When a neutral Vac_Ca center in Ba3CaMg2 in P4/mmm (24-site supercell) is calculated with DFT (r2SCAN), the mean radial shift ⟨Δr⟩ of the defect's first neighbours (negative if inward) is -0.025 Å and the maximum displacement of a host atom from its unrelaxed position is 0.055 Å.